Computed values

- reaction cyclo[CCHCHCHCHCH]* → cyclo[CCCHCHCHCH]* + H* on Si-terminated hexagonal MoSi2(10-11): rev-vdW-DF2 (remark: this method missed its lab check) activation energy from the adsorbed reactant 0.92 eV
- dissociation step *SiH2CH3 → *CH3 + *SiH2 on the (111) facet of NiSi terminated by both Ni and Si: r²SCAN+rVV10//rev-vdW-DF2 (remark: the same calculation in rev-vdW-DF2 missed its lab check) activation energy from the adsorbed reactant 0.82 eV